DFT results

Within ωB97M-V/C-PCM//B3LYP-D4, Si-C bond breaking by HF2⁻ in the water-solvated Si(OH)2F-CH3 cluster model of a low-permittivity organosilicate (explicit solvation by 3 further H2O, 1 mol dm⁻³ etchant, associative mechanism as an alternative to the lowest route found) (remark: this method missed its lab check) is found to have an activation free energy at 25 °C (largest rise from the reactants or any earlier minimum) of 149.1 kJ/mol.